Calculated properties

We ran rev-vdW-DF2 on Ru(10-11) with adsorbed CCOH and found that its nearest surface Ru distance from adsorbate C is 2.01 Å, its intramolecular C–C bond length of the adsorbed species is 1.39 Å, its C-O bond length of the adsorbed species is 1.34 Å and its O-H bond length of the adsorbed species is 0.98 Å.